Computed values

Within optB88-vdW//rev-vdW-DF2, the reaction Sc(cyclo[CCHCHCHCH])CpCl* → ScCpCl* + cyclo[CCHCHCHCH]* on Sc/Si-terminated ScSi(010) (axes c < a < b) (remark: the same calculation in rev-vdW-DF2 missed its lab check; the saddle has no imaginary mode on a rigid slab; DFT didn't follow the whole path) is found to have an activation barrier from the adsorbed reactant of 1.18 eV.

bond cleavage in CH$_{3}$CH(CH$_{3}$)OH* yielding CH$_{3}$CH(CH$_{2}$)OH* and H* on the (111) facet of Ir after preadsorption of 1.9 C5H4Et per nm² (periodic surface cell of 1.61 square nanometres) was studied in optB88-vdW//rev-vdW-DF2 (remark: the same calculation in rev-vdW-DF2 missed its lab check on clean surfaces' barriers), where its activation barrier from the adsorbed reactant equals 0.95 eV.

the reaction O2* → 2 O* on Ru(0001) precovered with 5.9 Cl per nm² (1.02 nm² cell) was studied in rev-vdW-DF2 (remark: this method missed its lab check on clean surfaces' barriers), where its activation barrier from the adsorbed reactant equals 0.03 eV and its reverse activation barrier from the separately adsorbed products equals 3.36 eV.

the reaction H2* → 2 H* on Ni-terminated δ-Ni2Si(100) (axes b < a < c) precovered with 11.5 H per nm² (1.05 nm² cell) was studied in r²SCAN+rVV10//rev-vdW-DF2 (remark: the same calculation in rev-vdW-DF2 missed its lab check on clean surfaces' barriers), where its activation barrier from the adsorbed reactant equals 0.53 eV, its reverse activation barrier from the separately adsorbed products equals 0.11 eV, its energy of the transition state relative to the gas-phase reactant equals 0.12 eV and its energy of the transition state less that on the clean surface, both relative to the gas equals 0.44 eV.

Within r²SCAN+rVV10//rev-vdW-DF2, BH$_{2}$I* dissociation to BHI* + H* at the (111) surface of molybdenum (remark: the same calculation in rev-vdW-DF2 missed its lab check; the path may rise further; only an estimate, as no saddle converged; a reactant or product has no intact minimum; further bonds break past the saddle) is found to have an activation barrier from the adsorbed reactant of 0.03 eV.

Within rev-vdW-DF2, the reaction Rh(MeCp)(chd)* → Rh(chd)* + (MeCp)* on Rh(211) precovered with 11.2 H per nm² (1.78 nm² cell, chd: 1,3-cyclohexadiene) (remark: this method missed its lab check on clean surfaces' barriers; an adsorbate's ring lies on the surface, and has nearly left its metal) is found to have an activation barrier from the adsorbed reactant of 0.23 eV.

Within r²SCAN+rVV10//rev-vdW-DF2, the reaction Hf(N(CH3)2)4(NH)* → Hf(HN(CH3)2)(N(CH3)2)3N* on Hf/N-terminated HfN(100) (remark: the same calculation in rev-vdW-DF2 missed its lab check) is found to have an activation barrier from the adsorbed reactant of 1.60 eV.

Within r²SCAN+rVV10//rev-vdW-DF2, the reaction Ti(CH3)* → Ti(CH2)* + H* on Si/Ti-terminated C54-TiSi2(131) (axes a < b < c) (remark: the same calculation in rev-vdW-DF2 missed its lab check) is found to have an activation barrier from the adsorbed reactant of 1.13 eV.

SiH$_{3}$Cl* → SiH$_{2}$Cl* + H* on Br-precovered, Si-terminated tetragonal MoSi$_{2}$(112) (6.5 Br/nm²) (periodic surface cell of 1.24 square nanometres) was studied in rev-vdW-DF2 (remark: this method missed its lab check on clean surfaces' barriers; the surface itself rearranges; the layer has a lower arrangement that the search missed; the barrier may be too high, as the path starts above the reactants' lowest state; the layer rearranges into a higher form than its reference, and a lower one may exist), where its activation barrier from the adsorbed reactant equals 0.98 eV.

Within RPBE//rev-vdW-DF2, Co(CH$_{2}$CHCH$_{2}$)(a) → Co(CH$_{2}$CHCH)(a) + H(a) on CoSi$_{2}$(110)-Co/Si (remark: the surface itself rearranges) is found to have an activation barrier from the adsorbed reactant of 0.81 eV.

Within r²SCAN+rVV10//rev-vdW-DF2, the reaction Ru(Me-amd)2(CO)2* → Ru(Me-amd)(CO)2* + Me-amd* on Al-terminated RuAl(100) precovered with 1.9 CH3CH(CH2)CH3 per nm² (1.61 nm² cell, Me-amd: N,N'-dimethylacetamidinate) (remark: the same calculation in rev-vdW-DF2 missed its lab check on clean surfaces' barriers; the barrier may be far too high, as the path may not begin at the reactant's lowest pose; DFT didn't follow the whole path) is found to have an activation barrier from the adsorbed reactant of 0.90 eV and an energy of the transition state relative to the gas-phase reactant of -1.71 eV.

the reaction SiH3CH3* → CH3* + SiH3* on Ni/Si-terminated NiSi(111) precovered with 1.7 CH2CHCH2 per nm² (1.16 nm² cell) was studied in r²SCAN+rVV10//rev-vdW-DF2 (remark: the same calculation in rev-vdW-DF2 missed its lab check on clean surfaces' barriers), where its activation barrier from the adsorbed reactant equals 0.68 eV, its reverse activation barrier from the separately adsorbed products equals 2.03 eV and its energy of the transition state relative to the gas-phase reactant equals 0.30 eV.

Within r²SCAN+rVV10//rev-vdW-DF2, the reaction Si3H8* → SiH3SiHSiH3* + H* on Si-terminated tetragonal WSi2(112) precovered with 8.0 Cl per nm² (1.24 nm² cell) (remark: the same calculation in rev-vdW-DF2 missed its lab check on clean surfaces' barriers; the surface itself rearranges; the layer rearranges into a lower form than its reference; the layer has a lower arrangement that the search missed; counts from the reactant's rearranged layer; the top may be too high, as its layer is in a higher form than the reactant's; may include a further rebuilding of the surface) is found to have an activation barrier from the adsorbed reactant of 1.68 eV.

dmap dissociation from adsorbed Al(C$_{2}$H$_{5}$)$_{2}$(dmap) on Al-terminated Ni$_{2}$Al$_{3}$(10$\bar{1}$1) (dmap: 1-dimethylamino-2-propoxide) was studied in RPBE//rev-vdW-DF2, where its activation barrier from the adsorbed reactant equals 0.34 eV and its energy of the transition state relative to the gas-phase reactant equals 0.04 eV.

the reaction SiFI3* → SiI3* + F* on Si-terminated HfSi(210) (axes b < c < a) was studied in rev-vdW-DF2 (remark: this method missed its lab check; an adsorbate has partly split; it probably has a faster way to split), where its activation barrier from the adsorbed reactant equals 1.38 eV.

Within r²SCAN+rVV10//rev-vdW-DF2, AlCl$_{2}$* dissociating to AlCl* + Cl* on Al/Cu-terminated η2-CuAl(001) (b < c < a) (remark: the same calculation in rev-vdW-DF2 missed its lab check) is found to have an activation barrier from the adsorbed reactant of 0.71 eV.

the reaction AlH(CH3)2* → Al(CH3)2* + H* on Al-terminated Al3Ta(110) precovered with 5.7 I per nm² (1.4 nm² cell) was studied in RPBE//rev-vdW-DF2 (remark: an adsorbed state may be short-lived), where its activation barrier from the adsorbed reactant equals 0.51 eV and its reverse activation barrier from the separately adsorbed products equals 1.43 eV.

Within optB88-vdW//rev-vdW-DF2, RuCl2(CO)3* dissociation to RuCl(CO)3* + Cl* on the Ru/Si termination of CsCl-type RuSi(110), Cl-precovered at 5.1 nm⁻² (lateral cell area: 0.97 nm²) (remark: the same calculation in rev-vdW-DF2 missed its lab check on clean surfaces' barriers; the surface itself rearranges; an adsorbed state may be short-lived; the layer rearranges into a higher form than its reference, and a lower one may exist) is found to have an activation barrier from the adsorbed reactant of 0.31 eV.

TaCl(ads) → Ta(ads) + Cl(ads) on TaSi$_{2}$(10$\bar{1}$2) (Si termination) with 5.2 Cl nm⁻² preadsorbed (periodic surface cell of 1.53 square nanometres) was studied in rev-vdW-DF2 (remark: this method missed its lab check on clean surfaces' barriers; the layer rearranges into a higher form than its reference, and a lower one may exist; the barrier may be too high, as the path starts above the reactants' lowest state; the saddle has no imaginary mode on a rigid slab; the surface itself rearranges; the barrier may be too low, as DFT didn't follow the whole path), where its activation barrier from the adsorbed reactant equals 3.44 eV.

the reaction Ni(iPr-amd)2* → Ni(CH3CH(CH3)NC(CH3)NC(CH3)CH3)(iPr-amd)* + H* on Al/Ni-terminated NiAl(110) precovered with 7.3 CH3 per nm² (1.64 nm² cell, iPr-amd: N,N'-diisopropylacetamidinate) was studied in rev-vdW-DF2 (remark: this method missed its lab check on clean surfaces' barriers), where its activation barrier from the adsorbed reactant equals 1.30 eV and its energy of the transition state relative to the gas-phase reactant equals 0.24 eV.

the reaction AlI3* → AlI2* + I* on Al-terminated γ-TiAl(110) precovered with 8.8 CH3 per nm² (1.37 nm² cell) was studied in rev-vdW-DF2 (remark: this method missed its lab check on clean surfaces' barriers; the surface itself rearranges; an adsorbed state may be short-lived; it may split as it lands; the layer has a lower arrangement that the search missed; the barrier may be too high, as the path starts above the reactants' lowest state; the saddle has no imaginary mode on a rigid slab; the search may have missed a lower arrangement of the layer; may include a further rebuilding of the surface; the layer is metastable), where its activation barrier from the adsorbed reactant equals 0.58 eV.

Within r²SCAN+rVV10//rev-vdW-DF2, MoOBr$_{2}$* → MoOBr* + Br* on the Si-terminated Mo$_{5}$Si$_{3}$(110) surface (remark: the same calculation in rev-vdW-DF2 missed its lab check) is found to have an activation barrier from the adsorbed reactant of 1.11 eV.

the reaction Zr(CH3)* → Zr* + CH3* on Al-terminated D023-ZrAl3(110) was studied in r²SCAN+rVV10//rev-vdW-DF2 (remark: the same calculation in rev-vdW-DF2 missed its lab check; the saddle has no imaginary mode on a rigid slab), where its activation barrier from the adsorbed reactant equals 0.96 eV.